Computed values

gaseous SnF4(C2H4) (name: (ethylene)tetrafluorotin) was studied in G0W0@ωB97X-D3(BJ)//ωB97X-D3(BJ) (remark: not checked against measurements), where its binding energy of occupied level 8 (counted from the highest, with levels of like energy grouped) equals 17.9 eV, its binding energy of occupied level 9 (counted from the highest, with levels of like energy grouped) equals 19.0 eV, its binding energy of occupied level 10 (counted from the highest, with levels of like energy grouped) equals 21.1 eV, its binding energy of occupied level 11 (counted from the highest, with levels of like energy grouped) equals 26.2 eV, its binding energy of occupied level 12 (counted from the highest, with levels of like energy grouped) equals 36.1 eV and its binding energy of occupied level 13 (counted from the highest, with levels of like energy grouped) equals 36.7 eV.